First-principles data

[LC-ωPBE-D3(BJ)/SMD//B3LYP-D4] aqueous reaction CH3C(O)OOH + H8Si4 (SMILES [SiH2]1[SiH2][SiH2][SiH2]1) → CH3COOH + H8OSi4 (SMILES O1[SiH2][SiH2][SiH2][SiH2]1), un-ionized molecules at 1 M in pure water, without explicit solvation (remark: checked against only a few measurements): free-energy change ΔG from reactants to products at 25 °C = -516.8 kJ mol⁻¹
[rev-vdW-DF2] surface reaction CH₂(ads) + O(ads) → CH(ads) + OH(ads) on Mo(111): TS C···H distance (bond cleavage) = 1.39 Å, TS H···O distance (bond formation) = 1.30 Å, absolute value of the transition-state imaginary frequency, frozen slab = 1398 cm-1, net Bader charge on the adsorbate in the activated complex = -1.79 e, zero-point energy correction to the forward activation energy = -0.13 eV
[HSE06] baddeleyite-type HfO₂, bismuth incorporated on the hafnium sublattice (Bi_Hf), charge-state-specific ground-state geometry (remark: not checked against measurements): (+1/-1) defect level above the top of the valence band = 2.03 eV, rate of change with pressure of E_T − E_V for the (+1/-1) level = 29 meV/GPa, ∂(E_CBM − ε(+1/-1))/∂P = -28 meV/GPa
[r2SCAN+rVV10//rev-vdW-DF2] an adlayer of NH2 on Al/Co-terminated CoAl(110), 0.91 nm² cell (remark: not checked against measurements; the surface itself rearranges; at best metastable in rev-vdW-DF2; the energy of spin polarization is rev-vdW-DF2's; the slab's lower magnetic state isn't used): ΔE_f per adsorbate at 14.3 nm^-2 vs. NH₃(g) and H₂(g), mean = -0.04 eV, ΔE_f per adsorbate at 15.4 nm^-2 vs. NH₃(g) and H₂(g), mean = 0.15 eV